{"formula": "Ba2Li6In", "sg": "P-3m1", "case": "[0001] axis strained uniaxially by +1.5%", "xc": "HISS", "calculated band gap [eV]": 0.0}